First-principles data

CSi₃ (No. 160) by DFT-PBE (remark: doubtful) -> density of states within about 0.4 eV of the Fermi level 0.200 states/eV per atom
MoSi2 (Fmmm), Nb substituting for Mo, under +0.75% of biaxial strain in the (110) plane, 1 in 9 by DFT-PBEsol -> density of states within about 0.4 eV of the Fermi level 0.181 states/eV per atom
Al₃V₃N₈ (No. 174), neutral N vacancy (Vac_N) (next to 3 Al), cell size N_atoms = 28 by DFT-PBE (remark: doubtful) -> density of states within about 0.4 eV of the Fermi level 0.210 states/eV per atom
HfPtSe4 (P-3m1) by rev-vdW-DF2 -> density of states within about 0.4 eV of the Fermi level 0.146 states/eV per atom
NbSnSe₄ (No. 164), neutral Se vacancy (V_Se) (next to 3 Sn), cell size N_atoms = 24 by DFT-r2SCAN -> density of states within about 0.4 eV of the Fermi level 0.367 states/eV per atom
antiperovskite Ti₃AlC by DFT-PBEsol -> density of states within about 0.4 eV of the Fermi level 0.663 states/eV per atom
Fe3CoB2 (Fmm2), under +1.6% of biaxial strain in the (010) plane ({110} on the underlying tetragonal axes) by DFT-PBE -> density of states within about 0.4 eV of the Fermi level 0.803 states/eV per atom, spin polarisation near the Fermi level -13.19 %, largest spin moment on one atom 1.757 μB
C14 NbFe₂, Hf incorporated on the Nb sublattice (Hf_Nb), 25% Hf doping by DFT-PBEsol (remark: doubtful) -> density of states within about 0.4 eV of the Fermi level 1.286 states/eV per atom, spin polarisation near the Fermi level -0.49 %, net spin moment of the cell 1.888 μB, largest spin moment on one atom 0.908 μB
FeB-type TiSi, Ta incorporated on the Ti sublattice (Ta_Ti), 12.5% Ta doping by DFT-PBE -> density of states within about 0.4 eV of the Fermi level 0.422 states/eV per atom
Pt₂Ga₃ (No. 164) by DFT-PBE -> density of states within about 0.4 eV of the Fermi level 0.220 states/eV per atom
ZrMoS₃Te (No. 156), neutral Mo-on-Zr antisite defect (Mo_Zr) (site 2 of 2), cell size N_atoms = 36 by DFT (LDA) -> density of states within about 0.4 eV of the Fermi level 0.297 states/eV per atom
Nb₆Fe₇ (No. 166) by DFT-r2SCAN -> density of states within about 0.4 eV of the Fermi level 0.912 states/eV per atom, spin polarisation near the Fermi level 10.99 %, largest spin moment on one atom 2.723 μB